Simulation summary

Task: estimate the r2SCAN+rVV10 result for V2OF8 [P2/c].
Answer: electron mass (along c) 4.7 m_e

Task: estimate the DFT-r2SCAN result for Ba12SrAu5 [Immm].
Answer: energy of formation -0.44 eV/atom

Task: estimate the DFT-r2SCAN result for ordered Hf0.5Zr2.5Zn2 [P4/mmm].
Answer: bulk modulus 111 GPa

Task: estimate the DFT-r2SCAN result for Zr9Nb4O3 [P63/mmc].
Answer: reflectance (450 nm) 55 %, reflectance (550 nm) 56 %, reflectance (633 nm) 60 % and reflectance (650 nm) 60 %

Task: estimate the r2SCAN+U+rVV10 result for TlAgMnBr6 [P312].
Answer: net moment 0.00 μB/atom

Task: estimate the DFT-r2SCAN result for Sr2MgRh4Sb3 [P-4m2].
Answer: mean Bader basin volume (Sr) 18.4 Å³, mean Bader basin volume (Mg) 6.5 Å³, mean Bader basin volume (Rh) 24.3 Å³ and mean Bader basin volume (Sb) 24.8 Å³

Q: What does r2SCAN+rVV10 shifted to the HSE06 gap give for C13H19F2NO5 [P-1]?
A: The refractive index at 589 nm (at 45° from b) is 1.49, the refractive index at 589 nm (at 45° from c) is 1.61 and the refractive index at 589 nm (another way at 45° from c) is 1.78.

Q: What does DFT-r2SCAN give for SiO2 [Pna21]?
A: The energy above hull is 6 meV/atom, the cohesive energy is 6.46 eV/atom and the density is 2.27 g/cm³.
In the lab, SiO2 (hexagonal quartz-like) shows a density of 2.65 g/cm³. In the lab, SiO2 (phase not stated) shows a cohesive energy of 6.43 eV per atom (heats of formation).